Computed values

SnGeSi (No. 12) by HSE06 -> computed lowest direct bandgap 0.850 eV